DFT results

Formula, Space group, Functional, Remark, Result
YRh2Sb2, P4/nmm, r²SCAN, -, "electrons per atom (filled shells, Sb 5p) 3.4; band centre from the Fermi level (filled shells, Sb 5p) -4.17 eV"
Tl3Tm2BiSe6, C2/m, r2SCAN+rVV10, -, formation energy -1.23 eV per atom
LaScMg6, P4/mmm, r²SCAN, -, reflectance (450 nm) 47 %; reflectance (550 nm) 61 %; reflectance (633 nm) 60 %; reflectance (650 nm) 61 %
Pb2SiO4, P-1, r²SCAN, -, "electrons per atom (filled shells, Pb 6s) 1.7; band centre from the valence band top (filled shells, Pb 6s) -5.76 eV; electrons per atom (filled shells, Pb 6p) 1.1; band centre from the valence band top (filled shells, Pb 6p) -2.94 eV; electrons per atom (filled shells, Si 3p) 0.9; band centre from the valence band top (filled shells, Si 3p) -5.15 eV"
SrAg8Ga4, I4/mmm, r²SCAN, "metallic, and in good metals electrons carry most of the heat", bulk over shear modulus 4.17; longitudinal sound speed 3.58 km/s; transverse sound speed 1.53 km/s; mean sound speed 1.73 km/s; Debye temperature 195 K; minimum lattice thermal conductivity 0.53 W/(m K)
Pb2Bi2NiTi3O12, P1, r2SCAN+U, -, largest spin moment within a sphere 1.67 μB
Fe2WO6, Pnnm, r2SCAN+U, -, mean electron effective mass 2.90 electron masses
Mn2Rh4Ir3, C2/m, r²SCAN, -, formation energy -0.21 eV per atom
NbCuGe, Pnma, r²SCAN, -, mean Bader charge (Nb) 1.02 e; mean Bader charge (Cu) -0.26 e; mean Bader charge (Ge) -0.76 e
YbCo2Ge2, I4/mmm, r²SCAN, -, colour CIELAB (L*) 70; colour CIELAB (a*) 8; colour CIELAB (b*) -4; colour CIELAB (C*) 9
AgCu5Cl12, P-1, r2SCAN+U+rVV10, -, nearest neighbours (Cu–Cl) 2.26 Å; nearest neighbours (Ag–Cl) 2.45 Å
C22H13ClN2, P-1, r2SCAN+rVV10, -, formation energy 0.09 eV per atom
Zr2Fe2Ge2C, C2/m, r²SCAN, -, elastic constant (C46) -6.0 GPa
CeFe3B2, Cmmm, r²SCAN, -, net magnetic moment 0.45 μB per atom
Ni3Ti2Te3O16, Cm, HSE, -, calculated least direct gap 2.09 eV; calculated band gap with spin-orbit coupling 2.09 eV
C8H21Cl2NOPdS2, P-1, r2SCAN+rVV10, -, "electrons per atom (filled shells, C 2p) 3.1; band centre from the valence band top (filled shells, C 2p) -4.74 eV; electrons per atom (filled shells, O 2p) 5.0; band centre from the valence band top (filled shells, O 2p) -3.14 eV; electrons per atom (filled shells, S 3p) 3.8; band centre from the valence band top (filled shells, S 3p) -3.19 eV"
Zr4Sn, Imma, r²SCAN, -, colour CIELAB (L*) 78; colour CIELAB (a*) 3; colour CIELAB (b*) 2; colour CIELAB (C*) 4
Zn2PN3, Cmc21, r²SCAN, -, mean electron effective mass 0.34 electron masses
VPt4, I4/m, r²SCAN, -, mean Bader basin volume (V) 9.1 Å³; mean Bader basin volume (Pt) 16.3 Å³
SrPtZn, Pnma, r²SCAN, -, mean Bader basin volume (Sr) 18.2 Å³; mean Bader basin volume (Pt) 30.1 Å³; mean Bader basin volume (Zn) 17.0 Å³
ThNiSiH, P3m1, r²SCAN, -, mean Bader charge (Th) 1.91 e; mean Bader charge (Ni) -0.58 e; mean Bader charge (Si) -0.85 e; mean Bader charge (H) -0.48 e
MgTa2Co2, P4/mbm, r²SCAN, -, mean interband ε2 from 800 to 2500 nm 35
LaCuPF, P4/nmm, r²SCAN, -, bulk modulus 112 GPa
Y4IrSeS2, P2/m, r²SCAN, "metallic, and in good metals electrons carry most of the heat", bulk over shear modulus 1.92; longitudinal sound speed 4.61 km/s; transverse sound speed 2.56 km/s; mean sound speed 2.85 km/s; Debye temperature 298 K; minimum lattice thermal conductivity 0.67 W/(m K)
CuGaRhS4, P4122, r²SCAN, -, field gradient Vzz (Cu) 0.45 ×10²¹ V/m²; field gradient's asymmetry (Cu) 0.46; quadrupole coupling size (Cu) 2.40 MHz; highest NQR line (Cu) 1.24 MHz; field gradient Vzz (Ga) -1.39 ×10²¹ V/m²; field gradient's asymmetry (Ga) 0.75
Tl2In2TeSe3, Fmm2, r2SCAN+rVV10 shifted to the HSE06 gap, -, calculated onset above band gap 1.01 eV; onset of direct absorption at 10 per μm 2.47 eV; direct absorption at 589 nm 2.1 per μm; efficiency of an ideal solar cell 0.5 μm thick by direct absorption 12.8 %
(NO)(BrOF4), Pnma, r2SCAN+rVV10, -, calculated band gap 2.93 eV
Mn2RuRh9, P4/mmm, r²SCAN, -, volume 13.7 Å³ per atom
Sc6CO5, C2/m, r²SCAN, -, interband ε2 (0.5 eV) 60; interband ε2 (0.75 eV) 27; interband ε2 (1 eV) 9.8; interband ε2 (1.25 eV) 4.7; interband ε2 (1.5 eV) 2.8; interband ε2 (2 eV) 1.4
C10H12AgF3N2O2, P-1, r2SCAN+rVV10, -, electron mass within layers 11 m_e; electron density of states mass 7.1 m_e; effective density of conduction states at 300 K 4.7e+20 per cm³; distance to the next conduction band 0.16 eV; hole mass 3.5 m_e; hole mass within layers 2.3 m_e
CuPd2O5, C2/c, r²SCAN, -, electron mass (at 2° from [10−1]) 1.4 m_e; electron mass (along b) 1.4 m_e; electron mass (at 23° from [101]) 2.0 m_e
YZr2, Cmcm, r²SCAN, -, field gradient Vzz (Y) -8.66 ×10²¹ V/m²; field gradient's asymmetry (Y) 0.73